Computed values

Compound	Case	Functional	Remark	Result
Be-doped wurtzite Zn₀.₆₇Mg₀.₃₃O with Be on 8.33% of cation sites	0 GPa, Zn₂₈Mg₁₆Be₄O₄₈ quasirandom supercell, single configuration	r2SCAN+rVV10	not checked against measurements	static dielectric tensor component ε_11 = ε_22 at constant strain (3 ∥ c) 7.47; clamped static relative permittivity along the c axis 8.34
gaseous bis(cyclopentadienyl)ruthenium (RuCp2)	C atom (bonded to H, 2 C and Ru; one of 10 alike), isolated molecule	PBEsol ΔSCF on r2SCAN+rVV10 geometries	its lab check passed, but lacked some of these elements	C 1s binding energy (referenced to the vacuum level, calibrated to one measured line) 290.22 eV; XPS chemical shift of C 1s vs. C bonded to 4 H in CH₄(g) -0.62 eV
bare (001) surface of monoclinic HfO₂	surface O atom (bonded to H and 2 Hf; 0.2 Å above the adsorbate-free surface's top heavy atom) beside reacted H2O (split into OH (on Hf) and H (on O)), 0.95 nm⁻² coverage	r2SCAN+rVV10	the surface is metastable, as it has a lower form; other products may be lower	O–H bond length 0.96 Å; minimum bond distance r_min(O–Hf) 2.07 Å; largest bonded O–Hf distance 2.34 Å
β-Si₃N₄(0001) surface terminated with 6.0 NH₂ and 6.0 NH per nm²	band of the N-H stretch of hydrogen-bonded NH bonded to two Si (2 modes per cell) at the reacting site after the step N-H* + SiMe2(NMe2)2 → N-SiMe(NMe2)2* + CH4, supercell cross-section 1.5 nm²	r2SCAN+rVV10	such values missed their lab check in r2SCAN+rVV10; the product may have lower forms; rough for a hydrogen-bonded group	anharmonic frequency (Morse estimate) 3147 1/cm
B1 magnesium monoxide	magnesium divacancy (V_Mg–V_Mg), charge -2, spin 1, about D2h symmetry, nucleus: Mg with 6 O at 2.04 to 2.16 Å, 2.11 Å from the atom with the most spin, mean of 4 alike	r2SCAN on HSE06 geometries	-	e²qQ/h for ²⁵Mg 4.40 MHz; integrated spin magnetization in the atom's Voronoi volume -0.005 electrons
sapphire (aluminum(III) oxide)	vacancy–Ge complex (V_Al–Ge_Al), charge 0, spin 1, about C1 symmetry, nucleus: Ge with 6 O at 1.84 to 1.95 Å, part of the defect, 3.81 Å from the atom with the most spin	DD-PBE0 on HSE06 geometries	the ground state is unsure; the isotropic part lacks core polarization	isotropic ⁷³Ge hyperfine constant 0.17 MHz; anisotropic ⁷³Ge hyperfine coupling constant b (A∥ = a + 2b) -0.03 MHz
elementary step Al(CH₃CH(CH₂)CH₃)2* + TaCl₅* → Al(CH₃CH(CH₂)CH₃)2Cl* + TaCl₄* over Al₃Ta(110) with Al termination	-	r2SCAN+rVV10//rev-vdW-DF2	this method puts whole depositions too far uphill; a pose with a barely broken bond is lower; the program warned about an electronic state	Δ_rE for separately adsorbed species -1.33 eV
surface-fluorinated rutile-type SnO₂(110) with initial F densities of 4.7 nm⁻² (terminal) and 4.7 nm⁻² (bridging), after HF adsorption to 1.6 nm⁻²	1.29 nm^2 surface supercell	RPBE//r2SCAN+rVV10	sensitive to the slab's thickness	modification-induced vacuum level shift, measured against the potential deep inside the slab 0.00 eV